{"formula": "Co2NiAg", "sg": "I4/mmm", "xc": "DFT-PBEsol", "single-crystal elastic constant C12 [GPa]": 195.3, "single-crystal elastic constant C13 [GPa]": 147.5, "single-crystal elastic constant C33 [GPa]": 261.3, "single-crystal elastic constant C44 [GPa]": 95.38, "largest local magnetic moment (spin contribution) [μ_B]": 1.746, "Poisson's ratio νH in the Hill approximation": 0.338}
{"formula": "RhMnTe", "sg": "#216", "xc": "DFT-PBEsol", "single-crystal elastic constant C12 [GPa]": 113.8, "single-crystal elastic constant C44 [GPa]": 33.61, "largest local magnetic moment (spin contribution) [μ_B]": 3.793, "Poisson's ratio νH in the Hill approximation": 0.398, "polycrystalline longitudinal elastic wave velocity vl [km s⁻¹]": 4.403, "S-wave velocity of the polycrystalline material [km s⁻¹]": 1.810}
{"formula": "TiMoCoAl", "sg": "F-43m", "xc": "DFT-PBEsol", "single-crystal elastic constant C12 [GPa]": 156.0, "single-crystal elastic constant C44 [GPa]": 66.64, "Poisson's ratio νH in the Hill approximation": 0.396}
{"formula": "GaCuHfSc", "sg": "#216", "xc": "DFT-PBEsol", "single-crystal elastic constant C12 [GPa]": 99.14, "single-crystal elastic constant C44 [GPa]": 68.47, "largest local magnetic moment (spin contribution) [μ_B]": 0.115, "Poisson's ratio νH in the Hill approximation": 0.328, "polycrystalline longitudinal elastic wave velocity vl [km s⁻¹]": 4.499, "S-wave velocity of the polycrystalline material [km s⁻¹]": 2.276}